Calculated properties

crystal, symmetry, case, functional, result
rhombohedral PbFeO3, #148, "two-dimensional (2D) nanosheet, 1-layer", TASK, net magnetization 0.80 μB per atom
hexagonal V4C3Si, #194, "substitutional Ta impurity at the vanadium site (6-fold site), 12.5% Ta doping", hybrid DFT (HSE06), density of states N(E) averaged over approximately E_F ± 0.4 eV 0.442 states/eV per atom